Computed values

| compound | symmetry | system | experimental value | theory | remark | result |
|---|---|---|---|---|---|---|
| Co4Au5 | I4/mmm, #139 | - | - | r2SCAN meta-GGA | - | heat of formation 0.19 eV atom⁻¹ |
| ZnMo2O7 | P21, #4 | Cu(Zn) | - | the study of a defect in HSE06 (with r2SCAN's lattice and size correction) | - | E_C − E_D (HSE06) 4.40 eV; HSE06 defect acceptor level above the VBM 3.89 eV; HSE06 ionization energy of the deepest defect level, measured from the nearer band edge 1.18 eV |
| In3Al8AsP12 | P1, #1 | - | - | r2SCAN meta-GGA | - | heat of formation -0.52 eV atom⁻¹ |
| Nb16V15SbO80 | Cm, #8 | - | - | HSE06 hybrid DFT | - | calculated energy gap 3.33 eV |
| In2ThSe3 (10-1) surface | P21/m, #11 | - | - | r2SCAN+rVV10 | - | surface energy σ 0.18 J/m2 |
| Cu8Mg4Ge4NTe15 (51-1) surface | Cm, #8 | - | - | r2SCAN meta-GGA | - | surface energy σ 0.37 J/m2 |
| CdInPSe | R3m, #160 | - | - | HSE06 hybrid DFT | - | calculated smallest valence-to-conduction band separation at the same k-point 1.31 eV; calculated E_g^SOC 1.23 eV |
| Bi3O2Se3 (001) surface | I4/mmm, #139 | - | - | r2SCAN+rVV10 | - | semilocal EA 4.46 eV; semi-local DFT ionization potential (IP) 5.05 eV |
| BaCeO3 | Pnma | - | formation enthalpy -1686.5 kJ/mol (298.15 K, calorimetry) | r2SCAN meta-GGA | - | heat of formation -3.43 eV atom⁻¹ |
| Nb5Pt3O | P63/mcm, #193 | - | - | r2SCAN meta-GGA | - | bulk modulus 247 GPa |
| CaMg15Nb32O96 | C2 | - | - | r2SCAN meta-GGA | - | magnetization M 0.00 μ_B/atom |
| Mg2SnGeN4 | Pc, #7 | - | - | r2SCAN+rVV10 | - | density 4.83 g/cm³; cohesive energy per atom 4.46 eV atom⁻¹ |
| MgZr3Ni8 (11-20) surface | R3m, #160 | spin-paired calculation | - | r2SCAN meta-GGA | - | surface energy σ 2.19 J/m2 |
| Er2C2Te | C2/c | - | - | r2SCAN+rVV10 | 4f levels left out | calculated energy gap 0.00 eV |
| Y4AlSe2 | R-3m | - | - | r2SCAN meta-GGA | the magnetic order is undecided | magnetization M 0.00 μ_B/atom |
| Ba11Sr4PdO16 | I4/mmm | - | - | r2SCAN0 | - | heat of formation -2.59 eV atom⁻¹ |